Computed values

With DFT-r2SCAN, we obtain for Y2Au4AlSi3 [P-4m2, #115] a silicon 3p occupation number per atom of 3.2 and a Si 3p-band center vs. EF (occupied states) of -4.02 eV.